DFT results

At the r2SCAN+rVV10 level, the band of the Ge-H stretch of GeH bonded to Ge and two Si (one mode per cell) at the reacting site after the step AsH3(g) → AsH2* + H* (at the two atoms of one dimer (bare Ge and bare Ge)) on Si(001)-(2×1) slab with the remaining surface sites passivated by hydrogen (2.4 nm² cell) (remark: the product may have lower forms) shows a harmonic wavenumber of 2062 cm-1, an anharmonic wavenumber (Morse estimate) of 1981 cm-1 and a harmonic wavenumber with D in place of H of 1468 cm-1.
According to r²SCAN, an O atom (bonded to 1 In, 2 Ga and 1 Zn; 3.15 Å from the defect) at an O vacancy holding two H (charge +2; as one H on metal and a hydroxyl; the missing O was bonded to 1 Ga and 3 Zn; nearest metals Zn at 1.8 Å, Zn at 1.9 Å, Zn at 2.1 Å, Ga at 2.4 Å and In at 3.4 Å) in amorphous In-Ga-Zn-O (In:Ga:Zn = 1:2:1) (remark: not checked against measurements; a learned potential made the glass; without the cell's charged background, about 0.2 eV higher per unit of positive charge; with the core hole its sign may differ) has an initial-state O 1s binding-energy shift (relative to its element's mean in the defect-free film) of 0.30 eV and an initial-state O 1s binding-energy shift (relative to the same atom without the defect) of 0.18 eV.
At the r²SCAN level, a vacancy on the Ga sublattice next to Hf substituting for In (VGa–HfIn) in monoclinic IGZO [#10] (with its cations ordered, in its lowest form at each charge) (remark: not checked against measurements) shows a relaxation volume (charge -2, Fermi level at the valence band top) of 0.0 Å³, a relaxation volume (charge -2, Fermi level at the conduction band bottom) of -6.3 Å³, a slope of the formation energy with tensile biaxial strain in the (001) plane (charge -2, Fermi level at the valence band top) of -211 meV/% and a slope of the formation energy with tensile strain under uniaxial stress along [100] (charge -2, Fermi level at the valence band top) of -26 meV/%.
At the transition-state theory on optB88-vdW//r2SCAN+rVV10 level, butanethiol adsorbed on OCH3-functionalized α-cristobalite SiO2(101) (4.9 groups nm⁻²) (1.63 nm² cell) (remark: not checked against measurements) shows a log10 of the rate constant of molecular desorption in s⁻¹ (150 °C) of 11.0, a log10 of the rate constant of molecular desorption in s⁻¹ (250 °C) of 12.2 and a log10 of the rate constant of molecular desorption in s⁻¹ (350 °C) of 12.9.
At the HSE06 on r2SCAN+rVV10 geometries level, Te-substituted HfO2 with the tetragonal P42/nmc structure and an Te cation fraction of 6.25% (stress-free, one quasi-random Hf30Te2O64 cell) (remark: the same calculation in r2SCAN+rVV10 missed its lab check; the tetragonal cell is distorted, and is tetragonal only on average) shows an energy relative to the polar Pca21 phase of 73.1 meV per formula unit.
According to ωB97M-V//r2SCAN+rVV10, the reaction O-H* + HfCp2Cl2 → O-Hf(C5H5)2Cl* + HCl (HfCp2Cl2 = dichlorobis(cyclopentadienyl)hafnium) at a full inhibitor layer of aniline (bound by aniline + OH* → C6H6N* + H2O; 4.2 per nm²), less one molecule per cell, on a-HfO2 slab with 6.7 surface OH per nm² (1.19 nm² cell) (remark: not checked against measurements; from a constrained structure, not a true saddle; one patch of a glass that a learned potential made) has a transition-state energy (relative to the separated reactants) of 0.71 eV, an activation barrier (from the adsorbed state) of 1.80 eV and a shift of the transition-state energy by the inhibitor (inhibited less uninhibited surface, each at its best site) of 1.32 eV.
According to RPBE ΔSCF on r2SCAN+rVV10 geometries, a surface Ni atom (bonded to H and 4 Si, and to B of the adsorbate; 0.3 Å above the adsorbate-free surface's top heavy atom; one of 2 alike) beside intact adsorbed B2H6 on bare (010) surface of NiSi (space group Pnma, b < a and b < c) (coverage 0.89 per nm²) (remark: its lab check passed, but had no case like this; the thin slab distorts; the surface is metastable, as it has a lower form; at best metastable, as a reacted form is lower; a bond of the surface opens) has a core-level Ni 2p3/2 binding-energy shift (relative to the substrate's own line) of -0.71 eV.
At the r2SCAN + T-matrix and Boltzmann transport level, Mo on Si's site in 4H-SiC [P63mc] (4H polytype, quasi-cubic (k) Si site, charge +2, no free-carrier scattering, 1e20 defects/cm³) (remark: this method missed its lab check on dopants that give free carriers; the defect's scattering is probably a little low) shows a lattice thermal conductivity at 300 K (perpendicular to c) of 174 W/(m K) and a lattice thermal conductivity at 300 K (along c) of 151 W/(m K).
According to HSE06, interstitial Ga (Ga_i) in zincblende gallium phosphide (charge +2, spin 1/2, about Td symmetry, nucleus: Ga with 4 P at 2.41 Å and 6 Ga at 2.87 Å, part of the defect and with the most spin) has a net spin on the atom (in its Voronoi cell) of 0.228 electrons, a net s spin on the atom (in its PAW sphere) of 0.269 electrons, a net p spin on the atom (in its PAW sphere) of 0.006 electrons and a net d spin on the atom (in its PAW sphere) of -0.002 electrons.
According to HSE06, interstitial H near the interface of amorphous Al2O3 on amorphous SiO2 (3.5 Å into the amorphous SiO2 from interface 2, bonded to 1 O at charge +1, bonded to 2 Al at charge -1) (remark: one site in one model; this method missed its lab check) has an isotropic H-1 hyperfine coupling of the atom with the most spin (charge state 0) of 1453.9 MHz.
According to r2SCAN on r2SCAN+rVV10 geometries, a surface Ru atom (bonded to 9 Ru, and to Mo of the adsorbate; 0.1 Å below the adsorbate-free surface's top heavy atom) beside intact adsorbed MoCl5 on bare Ru(0001) (coverage 0.99 per nm²) has a Bader charge of Ru (ground state) of -0.05 e, a Bader charge of Ru (with the core hole, counting its charge) of -0.34 e, a local spin moment of Ru (ground state) of -0.17 μB and a local spin moment of Ru (with the core hole) of -0.03 μB.
At the r2SCAN+rVV10 level, Ti(OiPr)4 adsorbed on a free monolayer of h-BN (coverage 0.74 per nm², intact) shows a net Bader charge on the adsorbate of -0.02 e and a vacuum level shift on adsorption of -0.51 eV.
According to HSE06, Y substituting for Al next to O substituting for N (YAl–ON) in wurtzite aluminum nitride [#186] (in its lowest form at each charge) (remark: not checked against measurements) has a relaxation volume (charge -1, Fermi level at the valence band top) of 17.7 Å³, a relaxation volume (charge -1, Fermi level at the conduction band bottom) of 10.7 Å³, a slope of the formation energy with tensile biaxial strain in the (001) plane (charge -1, Fermi level at the valence band top) of -432 meV/%, a slope of the formation energy with tensile strain under uniaxial stress along [100] (charge -1, Fermi level at the valence band top, minimum over orientations) of -163 meV/% and a slope of the formation energy with tensile strain under uniaxial stress along [100] (charge -1, Fermi level at the valence band top, maximum over orientations) of -149 meV/%.
At the rev-vdW-DF2 on r2SCAN+rVV10 geometries level, the reaction Si-O + HF → Si-F + H-O of one molecule with one Si-O bond in P-doped amorphous SiO2 (PSG) with eight Si atoms for every P atom (simulation cell Si32P4O74) (lowest found in a search over such bonds) (remark: barely checked against measurements; the glass is a bond-switching model; probably about 0.2 eV too low, to judge by coupled cluster on molecules; the molecule may have easier ways to react) shows a transition-state energy (relative to the free gas and the empty glass) of 0.46 eV.
At the PBE0-D3(BJ) level, the gas-phase reaction Hf(OMe)3(OiPr) → Hf(OH)(OMe)3 + propene shows a magnitude of the transition state's imaginary frequency of 1821 cm-1, a C-H distance in the transition state (breaking bond) of 1.314 Å, a O-C distance in the transition state (breaking bond) of 2.013 Å and a O-H distance in the transition state (forming bond) of 1.342 Å.
According to r2SCAN+rVV10, trichloro(propyl)silane adsorbed on Mo(110) (clean surface) (1.12 nm² cell) has a change in the cell's dipole moment on adsorption (positive if its positive end points outward) of 0.53 e Å, a change in work function on adsorption of -0.87 eV, a zero-point correction to the adsorption energy of -0.02 eV and a harmonic entropy of adsorption (250 °C, 1 bar) of -183 J/(mol K).
According to transition-state theory on rev-vdW-DF2//r2SCAN+rVV10, the reaction [C4H10O3Si]H* + Ru(EtCp)2 → [C4H10O3Si]Ru(EtCp)* + EtCpH (Ru(EtCp)2 = bis(ethylcyclopentadienyl)ruthenium) at a full inhibitor layer of butyltrihydroxysilane (bound by Si(nBu)(OH)3 → SiC4H11O3* + ½ H2; 5.6 per nm²) on clean TiN(100) surface (1.78 nm² cell, gas at 10 Pa) (remark: not checked against measurements; from a constrained structure, not a true saddle; with estimated vibrations) has a log10 of the reaction probability per collision (250 °C) of -86.0.
At the r2SCAN+rVV10 level, a single Cu adatom on W(110) under 1.5% of biaxial compression shows a distance to the nearest W atom (at the easiest hop's saddle) of 2.48 Å, a height above the clean surface's outermost atom (at the easiest hop's saddle) of 2.06 Å, a Bader charge (at the easiest hop's saddle) of -0.15 e and a magnitude of its Hirshfeld spin moment (at the easiest hop's saddle) of 0.00 μB.
At the ωB97X-D3(BJ) level, gaseous CH2=CF (name: 1-fluorovinyl radical) shows a zero-point energy of 0.846 eV, a lowest harmonic wavenumber of 459 cm-1 and a highest harmonic wavenumber of 3280 cm-1.
At the r²SCAN level, V_O with added N near the a-Al2O3/a-InGaZnO4 interface (5.1 Å into the amorphous Al2O3 from interface 2) (remark: one site in one model; includes a wider rearrangement of the stack; a lower structure may be missing; not checked against measurements) shows a binding energy (positive if bound) relative to a free N atom (charge +2 before and after) of 1.42 eV and a binding energy (positive if bound) relative to a free N atom (Fermi level at the CBM of amorphous InGaZnO4) of 2.09 eV.
At the r2SCAN ΔSCF on HSE06 geometries level, an Al atom (bonded to 4 O at 1.74 to 1.79 Å; 4.3 Å into the amorphous Al2O3 from the SiO2/Al2O3 interface nearest the channel's upper face) in a stack of Al2O3/SiO2 on a (001)-oriented silicon substrate (remark: atoms' shifts narrowly missed their lab check; one small model of the interface; a final state kept from drawing electrons into an empty level; the frozen core made Al's shifts 12% off in test molecules) shows a core-level Al 2p binding-energy shift (relative to the mean line inside the amorphous Al2O3) of -0.08 eV.
At the HSE06 on r2SCAN+rVV10 geometries level, a freestanding ZrO2 membrane with (100) faces and 6 cation layers, derived from the centrosymmetric Pbcn polymorph (indexed on a 5.0 × 5.6 × 5.2 Å cell, with 2 H2O taken up on each face per 29 Å² cell) (remark: the same calculation in r2SCAN+rVV10 missed its lab check; the Pbcn crystal isn't quite a minimum) shows a surface energy (mean of both faces, relative to the crystal and free H2O at 0 K) of 0.0 J/m² and an energy change from the bare film (per H2O taken up, negative if favorable) of -1.845 eV.
According to rev-vdW-DF2//r2SCAN+rVV10, the reaction HCl(g) → HCl(surface, split or whole) on otherwise clean (10-10) surface of β-Si3N4 at an adsorbed HCl coverage of 1.5 nm⁻² (1.32 nm² cell) (remark: not checked against measurements; a rebuilt layer, which a real surface needn't reach) has a mean reaction energy (from zero up to this coverage) of -4.08 eV and a mean reaction energy (from 0.8 per nm² up to this coverage) of -4.18 eV.
At the PBE0-D3(BJ) level, the gas-phase reaction VO(NMe2)3 → VO(NMe2)2 + NMe2 shows a V-N distance to the leaving ligand in the reactant of 1.847 Å, a total Wiberg-Mayer bond order to the leaving ligand of 0.95, a relaxed force constant of the bond that breaks of 341 N/m, a Bader charge on the leaving ligand in the reactant of -0.42 e and an electronic dissociation energy to unrelaxed fragments of 316 kJ/mol.
At the ωB97X-D3(BJ) level, gaseous C3H8⁺ (doublet, cation of: propane) shows a zero-point energy of 2.681 eV.
At the ωB97M-V//ωB97X-D3(BJ) level, gaseous Ir(CO)(CNMe) (name: carbonyl(methyl isocyanide)iridium) (remark: a ground state's spin is unsure; the ion may have a lower form) shows a change in the cation's energy on relaxing from the neutral's geometry of -0.14 eV.
According to r2SCAN with spin–orbit coupling, hexagonal lanthanum iridium germanide (LaIr3Ge2) [#191] (r2SCAN structure) has a mean Fermi velocity of 7.43 ×10⁵ m/s.
According to HSE06 + Boltzmann transport with a constant mean free path, tetragonal barium rhodium phosphide (BaRh2P2) [#139] (r2SCAN structure) (remark: the same calculation in r2SCAN missed its lab check) has an apparent carrier density from the size of the mean Hall coefficient at 295 K of 9.81 ×10²² cm⁻³ and a Hall mobility at 295 K per nm of mean free path of 0.431 cm²/(V s).
According to r²SCAN, the Σ53 (6-41)[11-2] symmetric tilt grain boundary in fcc Ir has a radius of the largest interstitial hole, to the nearest nucleus of 2.17 Å.
According to B3LYP-D4/C-PCM, the first TS on the Si–O cleavage pathway for F⁻ attack on the SiO2 model cluster Si(OSiH3)F2-OSiH3 in aqueous solution (3 further explicit waters, etchant at 1 mol/L, associative path; at this point: Si-F forms) has a Si-O distance (bond to the leaving group) of 1.610 Å, a magnitude of the imaginary frequency of 143 cm-1, a Si-F distance (forming bond) of 2.358 Å and an angle between the forming bond and the bond to the leaving group of 81 degrees.
According to r²SCAN, an O atom (bonded to 1 In and 2 Ga; 2.62 Å from the defect) at an O vacancy (charge 0; the missing O was bonded to 3 Ga; nearest metals Ga at 1.5 Å, Ga at 1.7 Å, Ga at 2.5 Å, In at 3.0 Å and Ga at 3.3 Å) in amorphous indium gallium oxide with an atomic In:Ga ratio of 1:1 (remark: such values missed their lab check; a learned potential made the glass) has a quadrupole coupling C_Q of ¹⁷O of 4.48 MHz and a field-gradient asymmetry η of 0.31.
According to ωB97M-V//ωB97X-D3(BJ), the gas-phase dissociative electron attachment e⁻ + PMe2(iPr) → PMe(iPr)⁻ + CH3 (remark: not checked against measurements) has a thermochemical threshold energy at 0 K of 2.41 eV.